Calculated properties

Crystal  Symmetry  System  Functional  Remark  Principal ²⁷Al hyperfine value (smallest in size) [MHz]  Principal ²⁷Al hyperfine value (middle in size) [MHz]  Principal ²⁷Al hyperfine value (largest in size) [MHz]
sapphire (Al<sub>2</sub>O<sub>3</sub>)  -  complex formed by a vacant Al site and Al-site Hf, charge +2, spin 2, about C1 symmetry, nucleus: Al with 6 O at 1.82 to 1.95 Å, 1.95 Å from the atom with the most spin, mean of 2 alike  HSE06 hybrid DFT  the ground state is unsure; the isotropic part lacks core polarization  -8.46  -8.73  -9.64
wurtzite AlN  P6<sub>3</sub>mc  complex formed by Al-site Zr and Al-site Hf, charge -1, spin 1/2, about Cs symmetry, nucleus: Al with 4 N at 1.80 to 1.92 Å, 3.22 Å from the atom with the most spin, mean of 2 alike  HSE06 hybrid DFT  the isotropic part lacks core polarization  23.6  23.7  28.0